Calculated properties

We ran r2SCAN meta-GGA on monoclinic CrTi<sub>3</sub>HfN<sub>4</sub> [Cm, #8] and found that its average nearest-neighbor distance around Ti (CN = 5) is 2.120 angstrom and its average nearest-neighbor distance around Hf (CN = 5) is 2.157 angstrom. We ran rVV10 on monoclinic Ti<sub>3</sub>S<sub>4</sub>Te<sub>2</sub> [C2/m, #12] and found that its average nearest-neighbor distance around Ti (CN = 5) is 2.510 angstrom. When monoclinic Ti<sub>3</sub>ZrO<sub>8</sub> [Cm, #8] is calculated with HSE06 hybrid DFT, the average nearest-neighbor distance around Ti (CN = 5) is 1.934 angstrom and the average nearest-neighbor distance around Zr (CN = 5) is 2.037 angstrom. We ran HSE06 hybrid DFT on TiO<sub>2</sub>-B and found that its average nearest-neighbor distance around Ti (CN = 5) is 1.921 angstrom. We ran r2SCAN meta-GGA on monoclinic SnTi<sub>2</sub>Pb<sub>3</sub>O<sub>9</sub> [Cm, #8] and found that its average nearest-neighbor distance around Ti (CN = 5) is 1.953 angstrom.